First-principles data

Calculations on [Ce(C2H4NO2)2(OH)(H2O)3] (solvent: water) (dodecahedral, doublet, ligand bound by 2 amine N and 2 carboxyl O; ligand, in any protonation state: glycinate) with B3LYP-D4/C-PCM with no outer waters yield a max. cerium–water bond length r(Ce–O_w) of 2.762 angstrom.